Ba4Zn3Al [Pmm2, no. 25] by r2SCAN -> volume per atom 35.3 Å³ per atom